DFT results

La2O3 (Pbcn), (100) surface | r2SCAN | γ_surf 0.8 J/m^2
chalcopyrite ZnGeSb2 (I-42d), (112) surface | r²SCAN+D4 (remark: may be polar) | γ_surf 0.7 J/m^2
K14AgBiO4(PO4)4 (10-1) surface (P1) | r2SCAN | γ_surf 0.3 J/m^2
Cs3Sb2Br6Cl3 (P-3m1), (01-11) surface | r²SCAN+rVV10 | γ_surf 0.2 J/m^2
TaMn2Fe6 (3-2-12) surface (R-3) | r2SCAN | γ_surf 2.4 J/m^2
LiCa4AuSi2 (101) surface (I4/mcm) | r2SCAN | γ_surf 0.8 J/m^2
γ-Mg2SiO4 (100) surface | r2SCAN | γ_surf 1.6 J/m^2
Be3B14 (10-14) surface (R3m) | r2SCAN | γ_surf 1.6 J/m^2
Li2Mn2GaTe5 (10-1) surface (Cc) | r2SCAN | γ_surf 0.3 J/m^2
Co3Zn3C (111) surface (Fd-3m), without spin polarization | PBEsol | γ_surf 1.1 J/m^2
La2Pd17 (01-11) surface (R-3m) | r2SCAN | γ_surf 1.5 J/m^2
ClF5 (100) surface (I4) | r2SCAN | γ_surf 0.0 J/m^2